Simulation summary

a collision-limit estimate on PBE0-D3(BJ) predicts that the gas-phase reaction ZrCl4(NMe3) → ZrCl4 + NMe3 (remark: not checked against measurements) has a log10 of an upper bound on the high-pressure rate constant in s⁻¹ at 200 °C of 8.3, a log10 of an upper bound on the high-pressure rate constant in s⁻¹ at 300 °C of 10.0 and a log10 of an upper bound on the high-pressure rate constant in s⁻¹ at 400 °C of 11.3.
a collision-limit estimate on PBE0-D3(BJ) gives the gas-phase reaction SiH3(OH) → SiH2(OH) + H (remark: not checked against measurements) a log10 of an upper bound on the high-pressure rate constant in s⁻¹ at 200 °C of -23.5, a log10 of an upper bound on the high-pressure rate constant in s⁻¹ at 300 °C of -16.4 and a log10 of an upper bound on the high-pressure rate constant in s⁻¹ at 400 °C of -11.5.
a collision-limit estimate on CCSD(T)//PBE0-D3(BJ) gives the gas-phase reaction Rh(CO)3(NO) → Rh(CO)2(NO) + CO (remark: not checked against measurements; a large T1 diagnostic) a log10 of an upper bound on the high-pressure rate constant in s⁻¹ at 200 °C of 8.0, a log10 of an upper bound on the high-pressure rate constant in s⁻¹ at 300 °C of 9.8 and a log10 of an upper bound on the high-pressure rate constant in s⁻¹ at 400 °C of 11.1.
a collision-limit estimate on PBE0-D3(BJ) predicts that the gas-phase reaction CoCp(CO)(SMe2) → CoCp(SMe2) + CO (remark: not checked against measurements; a ground state's spin is unsure) has a log10 of an upper bound on the high-pressure rate constant in s⁻¹ at 200 °C of 5.4, a log10 of an upper bound on the high-pressure rate constant in s⁻¹ at 300 °C of 7.9 and a log10 of an upper bound on the high-pressure rate constant in s⁻¹ at 400 °C of 9.6.